{"compound": "La2W", "space_group": "I4/mmm, no. 139", "method": "DFT-LDA", "calculated band gap [eV]": 0.00}
{"compound": "LaAuCu2", "space_group": "R3m, no. 160", "method": "BLYP", "density of states within about 0.2 eV of the Fermi level [states/eV per atom]": 0.634, "mean Fermi velocity [10⁵ m/s]": 4.376, "energy relative to the Amm2 structure [meV/atom]": 27.03}
{"compound": "MnIr2Sn4", "space_group": "R-3m, no. 166", "method": "MACE-MPA-0 (machine-learned potential)", "remark": "not the ground state", "shear modulus (Hill average) [GPa]": 19.31, "Young's modulus (Hill average) [GPa]": 54.40, "elastic constant C11 [GPa]": 128.9, "elastic constant C12 [GPa]": 99.28, "elastic constant C13 [GPa]": 81.85, "elastic constant C33 [GPa]": 115.9}
{"compound": "InGa3P2Sb2", "space_group": "I-4m2, no. 119", "method": "SCAN0", "remark": "doubtful: it includes the strain energy of another functional's geometry", "energy relative to the Cmm2 order [meV/atom]": 16.98}
{"compound": "RuBi2", "space_group": "Pnnm, no. 58", "method": "HSE06 hybrid DFT", "volume [Å³/atom]": 23.5}
{"compound": "RhAl2", "space_group": "Fm-3m, no. 225", "method": "DFT-LDA", "density of states within about 0.2 eV of the Fermi level [states/eV per atom]": 0.475, "mean Fermi velocity [10⁵ m/s]": 8.006}
{"compound": "B5PBi2Sb2", "space_group": "I-4m2, no. 119", "method": "SCAN+rVV10", "density of states within about 0.2 eV of the Fermi level [states/eV per atom]": 0.028}
{"compound": "Ru2RhNiAl4", "space_group": "P4mm, no. 99", "method": "PET-OMat-S (machine-learned potential)", "lowest optical phonon at the zone centre (negative if imaginary) [cm⁻¹]": 94.65}
{"compound": "Ba3In2Bi4", "space_group": "C2/m, no. 12", "method": "DFT (PBEsol)", "density of states within about 0.2 eV of the Fermi level [states/eV per atom]": 0.278}
{"compound": "AlPd2Cu", "space_group": "P4/mmm, no. 123", "method": "PET-MAD-S 1.6 (machine-learned potential)", "bulk modulus [GPa]": 145}
{"compound": "CrAu2", "space_group": "I4/mmm, no. 139", "system": "uniaxial [001] strain of +2.4%, laterally clamped", "method": "DFT-LDA", "density of states within about 0.4 eV of the Fermi level [states/eV per atom]": 0.734, "largest spin moment on one atom [μB]": 3.309, "orbital moment of the most magnetic element [μB]": -0.045, "energy relative to the unstrained cell [meV/atom]": 6.983, "uniaxial stress, positive in tension [GPa]": 5.892}
{"compound": "TiWRuCo3", "space_group": "R3m", "method": "DFT (PBEsol)", "density [g/cm³]": 11.37, "mean distance to the nearest neighbour [Å]": 2.468, "lattice constant a [Å]": 4.664, "lattice constant c [Å]": 11.86, "mean distance from the W site to its 16 nearest neighbours [Å]": 2.801}